First-principles data

Task: estimate the DFT (r2SCAN) result for the (001) surface of AuNiSn (I4/mmm) (12.5 Å film).
Answer: near-Fermi-level density of states (DOS, window half-width ≈ 0.2 eV) 0.668 states/eV per atom

Task: estimate the DFT (PBEsol) result for GdYN₂ (P4/mmm).
Answer: near-Fermi-level density of states (DOS, window half-width ≈ 0.2 eV) 0.039 states/eV per atom, spin polarization around the Fermi energy 62.19 % and largest atomic spin magnetic moment 6.786 μB

Task: estimate the rVV10 result for zinc blende TlBi.
Answer: near-Fermi-level density of states (DOS, window half-width ≈ 0.2 eV) 0.263 states/eV per atom and mean magnitude of the group velocity on the Fermi surface 7.490 10⁵ m/s

Task: estimate the DFT (PBE) result for the (0001) Mo₂P₂O surface (R3̄m) (d_slab = 18.6 Å).
Answer: near-Fermi-level density of states (DOS, window half-width ≈ 0.2 eV) 0.757 states/eV per atom